According to r2SCAN, the (100) Sc₃Se₄ surface [C2/m] (outermost layer half a layer of Sc, subsurface 2 Se) has an outward displacement of the outermost Sc atoms relative to the slab centre of -0.57 Å.
At the r2SCAN+U level, the (102) surface plane of phosphophyllite (Zn₂Fe(PO₄)₂·4H₂O) (outermost layer O, subsurface H) shows an outward displacement of the outermost O atoms relative to the slab centre of -0.08 Å.
At the r2SCAN level, the (110) Heusler InAg₂Tb surface (outermost layer InAg2Tb, subsurface InAg2Tb) shows an outward displacement of the outermost Tb atoms relative to the slab centre of 0.06 Å, an outward displacement of the outermost Ag atoms relative to the slab centre of 0.02 Å and an outward displacement of the outermost In atoms relative to the slab centre of -0.04 Å.
At the r2SCAN level, the (110) L12 Pt₃Y surface (outermost layer half a layer of Pt, subsurface YPt) shows an outward displacement of the outermost Pt atoms relative to the slab centre of -0.23 Å.
According to r2SCAN+rVV10, the (011) AuLa₅Se₄ surface [Immm] (outermost layer half a layer of Au, subsurface La) has an outward displacement of the outermost Au atoms relative to the slab centre of -0.04 Å.
At the r2SCAN level, the (010) IrSr surface [Cmcm] (outermost layer Sr, subsurface Ir) shows an outward displacement of the outermost Sr atoms relative to the slab centre of 0.00 Å.
According to r2SCAN, the (110) Zr₄C₃O surface [Cmmm] (outermost layer half a layer of CO, subsurface 2 Zr) has an outward displacement of the outermost C atoms relative to the slab centre of -0.28 Å and an outward displacement of the outermost O atoms relative to the slab centre of -0.35 Å.
According to r2SCAN, the (210) AuMg₂ surface [Pnma] (outermost layer MgAu, subsurface Mg) has an outward displacement of the outermost Mg atoms relative to the slab centre of -0.10 Å and an outward displacement of the outermost Au atoms relative to the slab centre of 0.08 Å.